DFT results

- Cd₃MgSeTe₃ (Amm2): hybrid DFT (HSE06) calculated largest Eg near the Fermi energy 1.550 eV, calculated energy gap between occupied and unoccupied states 1.550 eV
- ScIn4GaN6 (P3), Al substituting for In (site 1 of 2), 1 in 12: DD-RSH-CAM calculated largest Eg near the Fermi energy 2.253 eV, calculated energy gap between occupied and unoccupied states 2.253 eV
- K2NaRhF6 (Fm-3m), Ru substituting for Rh, 1 in 4: hybrid DFT (HSE06) (remark: doubtful) calculated largest Eg near the Fermi energy 2.720 eV
- TiBaO₃ (Amm2), zirconium dopant on a titanium site, 25% Zr substitution: LC-ωPBE (remark: doubtful: the cells may differ in a second way, such as a distortion that only some of them made, so their differences needn't come from the stated change) calculated largest Eg near the Fermi energy 9.692 eV, calculated energy gap between occupied and unoccupied states 9.692 eV; vs lab value: TiBaO3 (perovskite): band gap 3.2 eV (approximate, undoped)
- BaSi₄O₉ (P6̄c2), iridium dopant on a silicon site (4-fold site), 1 out of 8: MS1 (remark: doubtful) calculated largest Eg near the Fermi energy 0.983 eV
- Ga5P3Se3 (Pm), I substituting for Se (3-fold site), 1 in 9: hybrid DFT (HSE06) calculated largest Eg near the Fermi energy 1.548 eV, calculated energy gap between occupied and unoccupied states 0.000 eV
- TaLuO₄ (P2/c), rhodium dopant on a lutetium site, 1 out of 4: CAM-B3LYP calculated largest Eg near the Fermi energy 6.956 eV, calculated energy gap between occupied and unoccupied states 6.956 eV
- CoNaK₂N₆O₁₂ (Fm3̄), neutral antisite cobalt on the nitrogen sublattice, 44 atoms/cell: optB88-vdW calculated largest Eg near the Fermi energy 0.809 eV, calculated energy gap between occupied and unoccupied states 0.809 eV
- Cd5ZnS2Te4 (P1), Sb substituting for Te (site 3 of 4), 1 in 8: hybrid DFT (HSE06) calculated largest Eg near the Fermi energy 0.666 eV, calculated energy gap between occupied and unoccupied states 0.000 eV
- CdSnPSb (P1), Si substituting for Sn, 1 in 10: DFT (r2SCAN) calculated largest Eg near the Fermi energy 0.336 eV, calculated energy gap between occupied and unoccupied states 0.336 eV
- Zn₂Mg₅O₇ (Immm): TPSS calculated largest Eg near the Fermi energy 3.067 eV, calculated energy gap between occupied and unoccupied states 3.067 eV
- Zn₃La₃Mg₆AsP₈ (P6̄2m), middle dopant pair: mBEEF calculated largest Eg near the Fermi energy 1.064 eV, calculated energy gap between occupied and unoccupied states 1.064 eV
- Pb2CdS2Se (I4/mmm), P substituting for S, 10% P: hybrid DFT (HSE06) calculated largest Eg near the Fermi energy 0.261 eV, calculated energy gap between occupied and unoccupied states 0.000 eV
- BaRuCoO5 (C2/c): hybrid DFT (HSE06) (remark: doubtful) calculated largest Eg near the Fermi energy 1.544 eV, calculated energy gap between occupied and unoccupied states 1.544 eV, max. atomic spin moment ms 2.947 Bohr magnetons
- CdB₂GeO₆ (R3̄), indium dopant on a boron site, 1 out of 8: DD-PBE0 calculated largest Eg near the Fermi energy 5.692 eV, calculated energy gap between occupied and unoccupied states 5.692 eV
- thortveitite (Sc₂Si₂O₇), copper dopant on a silicon site, 16.7% Cu substitution: hybrid DFT (HSE06) calculated largest Eg near the Fermi energy 3.385 eV, calculated energy gap between occupied and unoccupied states 1.589 eV, cell spin magnetic moment 3 Bohr magnetons, max. atomic spin moment ms 1.124 Bohr magnetons
- Cd₂MgCl₆, neutral chlorine vacancy (next to 1 Cd and 2 Mg) in a sheet, 27 atoms/cell: HSEsol calculated largest Eg near the Fermi energy 3.047 eV, calculated energy gap between occupied and unoccupied states 1.407 eV, cell spin magnetic moment 1 Bohr magnetons, max. atomic spin moment ms 0.291 Bohr magnetons
- NbTaCu₆Se₈ (F4̄3m), arsenic dopant on a selenium site (next to 3 Cu and 1 Nb), 3.12% As substitution: optPBE-vdW calculated largest Eg near the Fermi energy 1.263 eV, calculated energy gap between occupied and unoccupied states 0.000 eV
- Cs2MoOBr5 (I4mm): r2SCAN+rVV10 calculated largest Eg near the Fermi energy 1.289 eV, calculated energy gap between occupied and unoccupied states 1.289 eV
- Ag₂RbPS₂Se₂ (C2), neutral sulfur vacancy, 32 atoms/cell: DD-r2SCANH calculated largest Eg near the Fermi energy 2.375 eV, calculated energy gap between occupied and unoccupied states 2.375 eV
- baddeleyite-type TiO₂: SOGGA calculated largest Eg near the Fermi energy 2.224 eV, calculated energy gap between occupied and unoccupied states 2.224 eV; vs lab value: TiO2 (anatase, I41/amd): band gap 3.2 eV
- PbLi₂F₆ (R3), neutral fluorine vacancy (site 2 of 2), 36 atoms/cell: hybrid DFT (HSE06) calculated largest Eg near the Fermi energy 2.931 eV, calculated energy gap between occupied and unoccupied states 1.715 eV, cell spin magnetic moment 1 Bohr magnetons, max. atomic spin moment ms 0.201 Bohr magnetons
- MgSr₂BaSi₂O₈ (P3̄m1), indium dopant on a silicon site, 1 out of 6: DFT (r2SCAN) calculated largest Eg near the Fermi energy 3.292 eV, calculated energy gap between occupied and unoccupied states 0.933 eV
- Pt₃Cs₂Se₄ (Fmmm), bromine dopant on a selenium site, 1 out of 16: TASK calculated largest Eg near the Fermi energy 0.887 eV, calculated energy gap between occupied and unoccupied states 0.345 eV